DFT results

According to r²SCAN, ilmenite-type CuVO3 (R-3) has an electric field gradient (EFG) Vzz at copper nuclei of 1.60 ×10²¹ V/m², an EFG asymmetry parameter η at the Cu site of 0.00, a Cu NQCC (absolute value) of 8.52 MHz, a max. NQR freq. (Cu) of 4.26 MHz, an electric field gradient (EFG) Vzz at vanadium nuclei of 3.78 ×10²¹ V/m² and an EFG asymmetry parameter η at the V site of 0.00.
According to r²SCAN, NiRu4Al5 (P4/mmm) has a nickel 3d density of states at the Fermi energy per eV per nickel atom of 0.41, a ruthenium 4d density of states at the Fermi energy per eV per ruthenium atom of 1.24 and an aluminum 3p density of states at the Fermi energy per eV per aluminum atom of 0.16.
According to r2SCAN+rVV10, Co1 Ni1 P2 S6 (C2) has a modulus of rigidity of 24.2 GPa, a Young's modulus E of 60.2 GPa, a Poisson's ratio ν of 0.25, a crystallographic density Dx of 3.30 g/cm^3, a bulk modulus B of 29.7 GPa and an A^U of 5.7.
According to r²SCAN, Ga9 Ge2 Ni1 Sm2 (P4/nmm) has a formation energy from the elements of -0.41 eV per atom.